## amorphous SiO2 surface bearing 4.1 OH groups per nm², reaction [CH3O3S]* + MoO2Cl2 → Cl* + [CH3O3S]MoO2Cl at a full inhibitor layer of methanesulfonic acid (bound by MeSO3H + OH* → CH3SO3* + H2O; 3.4 per nm²), less one molecule per cell,, 1.45 nm² cell
optB88-vdW//r²SCAN+rVV10 results
remark: not checked against measurements; one patch of a glass that a learned potential made; the slab has a lower form
transition-state energy (relative to the separated reactants): 0.71 eV
activation barrier (from the adsorbed state): 1.54 eV
reaction energy (from the separated reactants to the adsorbed products): -0.53 eV
reaction energy (from the separated reactants to the separated products): 0.55 eV

## monoclinic HfO2(-111) hydroxylated to 2.3 bridged and 2.3 terminal OH groups/nm², Si atom (bonded to C and 3 Cl, and to O of the surface) of intact adsorbed Si(nPr)Cl3, coverage 0.76 per nm²
PBEsol ΔSCF on r²SCAN+rVV10 geometries results
remark: not checked against measurements; at best metastable, as a reacted form is lower
core-level Si 2p3/2 binding-energy shift (relative to Si bonded to C and 3 Cl in gaseous Si(nPr)Cl3): -0.97 eV

## amorphous InGaZnO4, Zn atom (bonded to 4 O; 2.90 Å from the defect) at an O vacancy (charge +2; the missing O was bonded to 1 In and 2 Ga; nearest metals Ga at 1.9 Å, Ga at 2.2 Å, In at 2.3 Å, Zn at 2.8 Å and Zn at 2.9 Å)
LAK on r²SCAN geometries results
remark: such values missed their lab check; a learned potential made the glass
quadrupole coupling C_Q of ⁶⁷Zn: -18.8 MHz

## chlorine-passivated Si(100)-2×1 surface with one chlorine atom on each dimer atom, etch step (*Si)2(*SiCl)SiCl + CF2(g) → (*Si)(*SiCl)SiCl-CF2-*Si (CF2 inserting into the Si-Si back bond), 1.18 nm² cell
transition-state theory on RPBE//r²SCAN+rVV10 results
remark: r2SCAN+rVV10 missed its lab check on barriers
log10 of the rate of crossing the barrier in s⁻¹ (from the gas at 1 Torr, per free site, 25 °C): -20.8
log10 of the rate of crossing the barrier in s⁻¹ (from the gas at 1 Torr, per free site, 250 °C): -11.6
log10 of the rate of crossing the barrier in s⁻¹ (from the gas at 1 Torr, per free site, 600 °C): -6.6

## elementary step CH2CHO* + O* → CH2CO* + OH* on Mo(110)
rev-vdW-DF2 results
C-H distance in the transition state (breaking bond): 1.57 Å
H-O distance in the transition state (forming bond): 1.28 Å
magnitude of the transition state's imaginary frequency (rigid slab): 1531 cm-1
net Bader charge on the adsorbate in the transition state: -1.89 e
zero-point correction to the forward barrier: -0.13 eV

## cyclo-CH2CH2CHCHCH adsorption structure on Ru(10-11)
r²SCAN+rVV10//rev-vdW-DF2 results
remark: the same calculation in rev-vdW-DF2 missed its lab check
formation energy (against CH4(g) and H2(g)): 3.55 eV